Computed values

CaSi (Cmcm), 0.2 at.% excess Si | RPBE + transition-state theory with r2SCAN vibrations (remark: the same calculation in r2SCAN missed its lab check on diffusion in compounds; a lower path may exist) | Arrhenius activation energy of the b-axis net-transport diffusion coefficient (not the tracer one) of Ca at 300 °C: 0.89 eV | log10 of the mass-transport (non-tracer) diffusion coefficient of Ca along the b axis in cm²/s at 100 °C: -17.3 | log10 of the mass-transport (non-tracer) diffusion coefficient of Ca along the b axis in cm²/s at 300 °C: -13.0 | log10 of the mass-transport (non-tracer) diffusion coefficient of Ca along the b axis in cm²/s at 400 °C: -11.9
calcium disilicide (CaSi2) (#166), Si excess of 0.2 at.% | PBEsol + transition-state theory with r2SCAN vibrations (remark: the same calculation in r2SCAN missed its lab check on diffusion in compounds; a lower path may exist) | activation energy for net-transport (non-tracer) diffusion of Ca in the basal plane at 300 °C: 0.85 eV | log10 D of Ca (D in cm²/s, net transport, not tracer) at 100 °C, perpendicular to the c axis: -16.5 | log10 D of Ca (D in cm²/s, net transport, not tracer) at 300 °C, perpendicular to the c axis: -12.5 | log10 D of Ca (D in cm²/s, net transport, not tracer) at 400 °C, perpendicular to the c axis: -11.4